Computed values

Within DFT-r2SCAN, Sc2Si (space group Pnma, No. 62) is found to have a density of 3.33 g/cm³, an energy above competing phases of 67 meV/atom, a cohesive energy of 4.89 eV/atom and a states at Fermi level of 0.39 per eV per atom.